First-principles data

1. GaRhSe3 (P21/m): r²SCAN+rVV10 shifted to the HSE06 gap n at 589 nm along the indicatrix axis 41° from the crystallographic c axis 3.74, refractive index for 589 nm light polarised parallel to the b-axis 4.21, refractive index at 589 nm in a direction 49° from the a axis 4.56
2. Ag₆RaF₁₂ (R-3m): r2SCAN electron band mass 1.70 m0
3. Al₂S₃ (aluminium sulfide) (Cc): r2SCAN energy above the convex hull 7 meV per atom, atomization energy per atom 4.45 eV per atom, ρ 2.29 g/cm³; vs observed: Al2S3 (P61): cohesive energy = 4.59 eV per atom (heats of formation); Al2S3 (wurtzite): density = 2550 kg/m³
4. epsilon-tetramanganese nitride: r2SCAN interband imaginary permittivity ε″ at 0.5 eV 11, interband imaginary permittivity ε″ at 0.75 eV 13, interband imaginary permittivity ε″ at 1 eV 16, interband imaginary permittivity ε″ at 1.25 eV 18, interband imaginary permittivity ε″ at 1.5 eV 17, interband imaginary permittivity ε″ at 2 eV 17
5. Zn₅TiMg₄ (P4/mmm): r2SCAN V_zz(Ti) 4.04 ×10²¹ V/m², η of the EFG at Ti 0.00, abs(C_Q) for Ti 24.1 MHz, highest pure quadrupole resonance frequency of titanium 5.17 MHz
6. Sn₂Ga₂In₃ (C2/m): r2SCAN real dielectric function ε_1(633 nm) -38, dielectric loss factor ε″ at 633 nm wavelength 29
7. CHKN₄O (P2₁/c): r²SCAN + SOC valence-band spin splitting Δ_v 0.00 meV, valence-band spin-splitting coefficient α 0.00 eV Å, spin-splitting energy ΔE (CB) 0.00 meV, spin-splitting parameter α of the conduction band 0.00 eV Å
8. C₄H₁₄I₆N₂Pb (P2₁/c): r²SCAN+rVV10 E_form -0.30 eV per atom